## 4H-Ag (space group P63/mmc)
SCC-DFTB (tight binding) results
electronic DOS in a window of about ±0.2 eV centered on the Fermi energy: 0.345 states/eV per atom
mean Fermi velocity ⟨v_F⟩: 11.38 10⁵ m/s

## hcp Ni (space group P63/mmc), (0001) surface, 15.9 Å film
WC results
electronic DOS in a window of about ±0.2 eV centered on the Fermi energy: 1.910 states/eV per atom
spin polarisation near the Fermi level: -82.22 %
maximum spin magnetic moment on a single atom: 0.700 μB

## In2SbBi (space group P4mm), sheet, 1 layer
PBE+D3(BJ) results
electronic DOS in a window of about ±0.2 eV centered on the Fermi energy: 0.236 states/eV per atom

## Cu2Zn (space group I4/mmm), (100) surface, 6.6 Å film
DFT-PBEsol results
electronic DOS in a window of about ±0.2 eV centered on the Fermi energy: 0.354 states/eV per atom

## intermetallic Hf₄AuZn (space group C2/m, No. 12)
BLYP results
electronic DOS in a window of about ±0.2 eV centered on the Fermi energy: 0.621 states/eV per atom

## intermetallic CoCuAl (110) (space group F4̄3m, No. 216), 7.7 Å thin film
optB86b-vdW results
electronic DOS in a window of about ±0.2 eV centered on the Fermi energy: 1.103 states/eV per atom

## YB2C2 (space group P4/mbm), (101) surface, 8.8 Å film
DFT-r2SCAN results
electronic DOS in a window of about ±0.2 eV centered on the Fermi energy: 0.187 states/eV per atom

## intermetallic AuPdSn₂, (11-20) film, thickness ≈ 8 Å, Ag substituted for the outermost Sn
DFT-PBE results
remark: doubtful
electronic DOS in a window of about ±0.2 eV centered on the Fermi energy: 0.383 states/eV per atom